DFT results

compound, symmetry, system, theory, remark, result
ZrW2MoSe5S3, Pm, -, PET-OMAD-S (machine-learned potential), doubtful: it includes the strain energy of another functional's geometry, formation energy -0.82 eV/atom
intermetallic MgSc2Pd4Sn, "R-3m, #166", -, PET-MAD-S 1.6 (machine-learned potential), -, formation energy -0.87 eV/atom
CaVB4, P6/mmm, "(11-20) surface, 9.1 Å film", r²SCAN, -, theoretical band gap 0.00 eV
Fr3OI(10-10) surface, "P63/mmc, #194", 14.1 Å thick layer, TM, -, ionization potential 3.16 eV
strontium zinc gallium silicide Sr2Zn3Ga4Si, "P-4m2, #115", "Si_i^0, 30-atom supercell", r²SCAN, -, largest shift of a host atom 1.062 Å
W3MoSe6Te2, "Pmm2, #25", "Sb_Te, substituted fraction x = 1/4", optB88-vdW, -, substitution energy 1.24 eV
intermetallic Zr4Ag, "I4/m, #87", -, r²SCAN, doubtful: it includes the strain energy of another functional's geometry, formation energy 0.04 eV/atom
NbMnAu2, P4/mmm, "neutral H interstitial, 32-atom cell", r²SCAN, -, density of states within about 0.4 eV of the Fermi level 0.546 states/eV per atom; net spin moment of the cell 0.000 μB; largest spin moment on one atom 4.055 μB
silver gold vanadium selenide AgAu2VSe4, "P-42m, #111", -, PBEsol+DMFT, -, largest lasting moment of a d shell in the paramagnet 0.157 μB; largest instantaneous moment of a d shell 1.781 μB
PtBiSb, P213, "(001) surface, 9.9 Å film", DFT-LDA, doubtful: it includes the strain energy of another functional's geometry, surface energy 0.91 J/m2
KIrS2, -, "(11-20) film, about 11 Å thick (on the ordered crystal's own axes), with Cs for the outermost K", sX-LDA, -, electron affinity 2.28 eV
intermetallic BaSrAg2Zn2(11-20) surface, "P-3m1, #164", 9.2 Å thick layer, r²SCAN, doubtful, density of states within about 0.2 eV of the Fermi level 0.500 states/eV per atom
MgCd7Se6Te2, "C2, #5", "As_Se (site 2 of 3), substituted fraction x = 1/18", HSE, -, substitution energy 2.68 eV
hafnium vanadium phosphide HfV6P4, "P-6m2, #187", -, HSEsol, -, density of states within about 0.4 eV of the Fermi level 0.566 states/eV per atom
intermetallic HfTiAg2, "Cmm2, #35", -, PET-OMat-S (machine-learned potential), -, bulk modulus 110 GPa
BaZnIn, C2/m, "(010) surface, 10.0 Å film", GGA-PBEsol, -, surface energy 0.64 J/m2
intermetallic CrAl8, "I4/mmm, #139", "H_i^0, supercell size: 27 atoms, chemical potential limit: Cr-rich", r²SCAN+rVV10, doubtful: it includes the strain energy of another functional's geometry, formation energy 0.84 eV
zirconium cobalt silicide ZrCoSi, "P21/m, #11", -, GGA-PBEsol, -, density of states within about 0.4 eV of the Fermi level 0.725 states/eV per atom; shear modulus (Hill average) 86.50 GPa; Young's modulus (Hill average) 224.4 GPa; Poisson's ratio (Hill average) 0.297; longitudinal speed of sound in a polycrystal 6.611 km/s; transverse speed of sound in a polycrystal 3.551 km/s
magnesium lead sulfide MgPb3S4, "R-3m, #166", -, HISS, -, theoretical band gap 0.98 eV
Cd6S2SeTe3, Cm, -, rSCAN, -, theoretical widest gap near the Fermi level 0.824 eV; theoretical gap between filled and empty levels 0.824 eV
In4Al2P3As3, "R3, #146", "P_As^0 (site 2 of 3), 24-atom supercell, referenced to the pure elements", SOGGA, -, formation energy -0.13 eV
Ge2SnCl8, "C2/m, #12", -, HSE, doubtful: it includes the strain energy of another functional's geometry, formation energy -0.84 eV/atom
intermetallic YSc3Cu4, "P4/mmm, #123", "Hf_Sc (site 1 of 3), substituted fraction x = 1/12", HSE, -, density of states within about 0.4 eV of the Fermi level 0.562 states/eV per atom
Hf2TaS3Te3, "Cm, #8", "two-dimensional structure, 2 layers thick", HSE06+D3(BJ), -, density of states within about 0.2 eV of the Fermi level 0.326 states/eV per atom